Computed values

With r2SCAN shifted to the HSE06 gap, we obtain for CuInW2O8 (C2/c) a zero-frequency electronic refractive index of 2.61, a high-frequency dielectric constant of 6.82, a n at 589 nm of 2.96, a birefringence Δn at long wavelengths of 0.368, a 589 nm birefringence of 0.722 and a direct optical absorption onset E<sub>onset</sub> at 1 μm⁻¹ of 1.75 eV.

With r2SCAN+rVV10, we obtain for Ba<sub>2</sub>MgSb<sub>2</sub> (No. 36) an E above hull of 5 meV/atom, a cohesive energy of 3.53 eV/atom, a ρ<sub>calc</sub> of 4.73 g cm⁻³ and a formation energy with SOC of -1.161 eV/atom.

With hybrid DFT (HSE06), we obtain for Y2SiO4S (Pbcm) a theoretical energy gap of 3.7 eV.

With r2SCAN+rVV10, we obtain for Na<sub>3</sub>AmBi<sub>2</sub> (No. 164) a magnetization M of 0.0 Bohr magnetons per atom.